With DFT-LDA, we obtain for rhombohedral CdHgZn5Se7 in R3m, #160 (remark: doubtful: it includes the strain energy of another functional's geometry) a heat of formation of -0.5 eV atom⁻¹.